First-principles data

DFT-LDA run on trigonal CdSiP₂ in P3m1, No. 156 finished: N(E) within ~0.2 eV of E_F = 0.334 states/eV per atom, average Fermi velocity = 4.036 10⁵ m/s
r2SCAN meta-GGA run on rhombohedral Ca₃SiGe₅ in R3, No. 146, -1.6% equibiaxial strain in (0001) finished: N(E) within ~0.2 eV of E_F = 0.078 states/eV per atom
GGA-PBEsol run on tetragonal titanium tantalum niobium carbide TiTaNbC₃ in I4mm, No. 107 finished: N(E) within ~0.2 eV of E_F = 0.326 states/eV per atom, ħω_p (directional average) = 6.463 eV, intraband plasma frequency ω_p (E ∥ ab) = 6.446 eV, free-carrier plasma energy in the c direction = 6.497 eV, ⟨ρλ⟩ (orientational average) = 8.745 10⁻¹⁶ Ω m², resistivity–mean free path product in the basal plane = 8.858 10⁻¹⁶ Ω m²
rSCAN run on NbTaMo2 in Fm-3m finished: N(E) within ~0.2 eV of E_F = 0.564 states/eV per atom, average Fermi velocity = 8.277 10⁵ m/s